With PBEsol, we obtain for a substitutional lanthanum impurity at the barium site (La_Ba) (site 1 of 3) in monoclinic Ba3CdF8 (Pm) (1/6 substitution) a lattice constant a of 6.556 Å, a lattice constant b of 3.960 Å, a lattice constant c of 7.626 Å, a mean distance from the doped site to its 9 nearest neighbours of 2.505 Å and a change in volume per atom of -0.089 %.
Calculations on a sheet of trigonal In2SeS (P-3m1) (1 ML) with LDA (VWN) yield a computed smallest direct gap of 1.661 eV.
With HSE06+D3(BJ)-ATM, we obtain for trigonal Ga4TeSe3 (P3m1) a computed band gap of 1.26 eV.
Calculations on the (11-20) facet of rhombohedral Al2AsSb (R3m) (4.2-Å-thick slab) with PBE yield a mean distance to the nearest neighbour of 2.483 Å, a distance between the film's outermost nuclei of 2.934 Å and a shortest distance between two atoms of 2.420 Å.